DFT results

formula  case  functional  remark  Si 2p core-level shift relative to the mean binding energy inside defect-free Si [eV]  initial-state contribution to the Si 2p core-level shift relative to the mean line position inside the defect-free Si [eV]  screening contribution to the Si 2p binding-energy shift with respect to the average inside the silicon without the defect [eV]
atomistic model 3 of SiO₂ on the (001) surface of silicon  Si atom (bonded to 3 O at 1.62 to 1.64 Å and 1 Si at 2.43 Å; 5.8 Å from the defect's centre; 1.4 Å into the amorphous SiO2 from the interface) at a regular Si-Si bond with added H (charge +1; 1.1 Å into the Si from the interface) in a stack  PBEsol ΔSCF on HSE06 geometries  atoms' shifts narrowly missed their lab check; one small model of the interface; the named bond stays whole, and another breaks; the frozen core made Si's shifts 12% too large in test molecules; includes this model's interface dipole  3.01  1.87  1.14